First-principles data

Q: What does HSE06 on r²SCAN geometries give for an O atom (neighbours Ga at 1.81 Å (which has 3 O), Zn at 1.94 Å (4 O), Zn at 1.95 Å (4 O); 2.88 Å from the defect) at an O vacancy (charge +1; the missing O was bonded to 2 Ga and 1 Zn; nearest metals Ga at 1.7 Å, Ga at 1.8 Å, Zn at 3.3 Å, Ga at 3.9 Å and In at 3.9 Å) in a-InGaZnO₄ (low density, 5.24 g/cc) (remark: not checked against measurements; a learned potential made the glass; this form is never the stable one in HSE06)?
A: The contact hyperfine parameter for O-17 is -39.6 MHz, the smallest-magnitude principal value of the ¹⁷O hyperfine tensor is -29.7 MHz, the ¹⁷O HFC tensor principal value of intermediate magnitude is -29.9 MHz and the principal ¹⁷O hyperfine coupling constant of largest magnitude is -59.2 MHz.